| compound | symmetry | system | method | remark | result |
|---|---|---|---|---|---|
| Pt3Si2 | R-3c | - | r2SCAN meta-GGA | - | density 13.78 g/cm³; cohesive energy 5.77 eV/atom; states at Fermi level 0.428 per eV per atom |
| BeAl$_{2}$Ta$_{2}$O$_{9}$ | R-3c, rhombohedral | - | r2SCAN meta-GGA | - | bulk modulus 256 GPa |
| Li10Au3Ge3Te2 | R3m | wavelength: 633, thickness: 10 | r2SCAN, for the best-conducting or the mean polarisation | above a zero of ε1 at 1.93 eV that is too damped to count | energy of the lowest plasmon for the best-conducting or the mean polarisation 14.00 eV |
| Mg4BiSb2Te | R-3m | - | optB86b-vdW | - | energy of formation -0.43 eV per atom |
| AgGaOS | P2$_{1}$/c, monoclinic | - | r2SCAN meta-GGA | - | volume 18.3 Å³ per atom |
| ordered Mg$_{0.5}$Cd$_{0.5}$In | I4/mmm, tetragonal | - | r2SCAN+rVV10 | - | net moment 0.00 μB per atom |
| CaFeSb4O12 | P-1 | - | r2SCAN+U | - | shear modulus 51 GPa; Young's modulus 133 GPa |
| perovskite GdTiO$_{3}$ | - | - | r2SCAN+U | without scattering by spins | lattice thermal conductivity along a at 300 K by the Boltzmann equation in r2SCAN+U 6.80 W/(m K); lattice thermal conductivity along b at 300 K by the Boltzmann equation in r2SCAN+U 6.32 W/(m K); lattice thermal conductivity along c at 300 K by the Boltzmann equation in r2SCAN+U 6.44 W/(m K); lattice thermal conductivity in its best direction at 300 K by the Boltzmann equation in r2SCAN+U 6.80 W/(m K); mean lattice thermal conductivity with one isotope of each element at 300 K by the Boltzmann equation in r2SCAN+U 6.58 W/(m K) |